First-principles data

DFT-r2SCAN run on Ho₆IrAu₂ (P6̄2m) (remark: 4f moments left out) finished: net moment = 0.00 μB per atom
DFT-PBE run on MgInAlS4 (I-4) finished: net moment = 0.00 μB per atom